Simulation summary

crystal; case; method; remark; result
gaseous SiMe2(nPr); name: dimethyl(propyl)silicon; B2GP-PLYP-D3(BJ)//ωB97X-D3(BJ); -; adiabatic electron affinity 0.87 eV
bare Co(0001); "C atom (in C4H4S; bonded to H, C and S, and to Co of the surface) of reacted thiophene (rearranged), coverage 1.19 per nm²"; RPBE ΔSCF on r2SCAN+rVV10 geometries; "its lab check passed, but had no case like this; other products may be lower"; core-level C 1s binding energy (from the Fermi level, calibrated to one measured line) 284.19 eV